DFT results

r2SCAN on HSE06 geometries gives the Li_Mg–v_Mg complex in MgO (charge -1, spin 1, about C2v symmetry, nucleus: O with 6 Mg at 2.08 to 2.14 Å, 2.93 Å from the atom with the most spin, mean of 4 alike) (remark: in a test radical the isotropic part was over 25% off the all-electron value) an a_iso(¹⁷O) of -1.51 MHz and a uniaxial hyperfine constant b of the oxygen-17 nucleus (A∥ = a + 2b) of -2.41 MHz.
r2SCAN+rVV10//rev-vdW-DF2 predicts that Ir(CH₂CHCH₂)₃* → Ir(CH₂CHCH₂)₂* + CH₂CHCH₂* on NH-precovered Ir(111) (3.7 NH/nm²) (1.61 nm² of surface per periodic cell) (remark: the same calculation in rev-vdW-DF2 missed its lab check on clean surfaces' barriers; the layer rearranges into a lower form than its reference; counts from the reactant's rearranged layer; the top may be too high, as its layer is in a higher form than the reactant's; the search may have missed a lower arrangement of the layer; DFT didn't follow the whole path; the saddle is mainly another motion than the bond's breaking) has a reaction barrier measured from the adsorbed reactant of 0.89 eV.
r2SCAN with HSE06 band edges predicts that the Fe_Li defect in LiNbO3-type TaLiO₃ (remark: a further charge may be stable; this method missed its lab check) has a highest stable charge state of 4 e and a lowest stable charge state q of -1 e.
RPBE//r2SCAN+rVV10 gives the etch step (*Ge)3GeBr + H2O(g) → (*Ge)2GeBr(OH) + *GeH (H2O breaking the Ge-Ge back bond) on Ge(111), with one H on each top Ge atom (1.25 nm² cell) (remark: not checked against measurements) an E_ads of the reactant prior to reaction (more negative = stronger binding) of -0.02 eV and a reaction energy relative to the separated reactants of 1.37 eV.